DFT results

| compound | symmetry | case | functional | remark | result |
|---|---|---|---|---|---|
| rhombohedral IGZO | #160 | substitutional germanium impurity at the gallium site (Ge_Ga), optimal growth conditions for doping, Ge at 0 eV and Ga at -1.11 eV on a chemical-potential scale where the pure elements are 0 | r2SCAN with HSE06 band edges + a hydrogenic model with r2SCAN's band mass | not checked against measurements | formation energy with Fermi level at valence band top (charge 0) 0.47 eV |
| SiMe3(NMe2) adsorbed on Si(100)-(2×1), with one OH and one H on each dimer, and every OH on the same side of the row | - | coverage 0.85 per nm², intact | CCSD(T)-corrected RPA+rSE//r2SCAN+rVV10 | not checked against measurements | adsorption energy (negative if bound) -0.73 eV |
| rearranged form of amorphous SiO2 with F | - | one impact of a neutral 5 eV H atom, incident along the normal, on a line that passes 0.56 Å from F 1.4 Å below the top and 0.92 Å from Si 2.3 Å below the top, slab at 0 K | r2SCAN molecular dynamics | one trajectory, not a mean; a learned potential made the glass | greatest depth of the H (below the host's highest atom, negative above it) 0.88 Å; closest approach of the projectile to any F atom 0.93 Å; closest approach of the projectile to any O atom 2.02 Å; closest approach of the projectile to any Si atom 1.67 Å; greatest recoil energy of any of the slab's O atoms 0.08 eV; greatest recoil energy of any of the slab's Si atoms 0.16 eV |
| amorphous indium gallium zinc oxide with an atomic ratio of In:Ga:Zn = 3:1:2 | - | Zn atom (bonded to 4 O; 2.90 Å from the defect) at interstitial H (charge -1; as H on metal; nearest metals Zn at 1.7 Å, In at 2.0 Å, Ga at 2.9 Å, Zn at 2.9 Å and Zn at 3.2 Å) | HSE06 on r2SCAN geometries | such values missed their lab check; a learned potential made the glass; usually not the lowest form at this charge | quadrupole coupling C_Q of ⁶⁷Zn -20.4 MHz |